Calculated properties

MnMg$_4$Te$_5$ (space group I$\bar{4}$) by HSE06 → calculated smallest direct band-gap energy E$_g$,dir 3.02 eV
Sn$_2$Hg$_3$Ag$_4$Se$_9$ (space group P1), (01$\bar{1}$) surface plane by r2SCAN+rVV10 → surface formation energy 0.4 J/m²
SnSr$_4$TeSe (space group I2$_1$2$_1$2$_1$), neutral Se vacancy by r2SCAN+rVV10 → M$_{tot}$(with vacancy) − M$_{tot}$(pristine) 0.00 Bohr magnetons
Hf$_7$C$_5$Bi$_4$ (space group P$\bar{3}$m1) by r2SCAN → ΔE$_f$ -0.8 eV per atom
niobium phosphide (NbP) (space group P6$_3$/mmc) by r2SCAN → volume 16 Å³/atom
Pd$_2$Y$_2$O$_5$ (space group P4$_2$/m) by r2SCAN → shear modulus of elasticity 50 GPa, Young's modulus E 135 GPa
Zr$_2$ScB$_6$ (space group R$\bar{3}$m) by r2SCAN → ΔE$_f$ -1.0 eV per atom
rubidium tetrachloroaurate (RbAuCl$_4$) (space group C2/c) by r2SCAN+rVV10 → ρ 4.17 g/cm^3, decomposition energy ΔE$_d$ (compound minus competing phases) -94 meV per atom, energy of cohesion 2.80 eV per atom [experiment: density 4.02 g/cm³ (pycnometry)]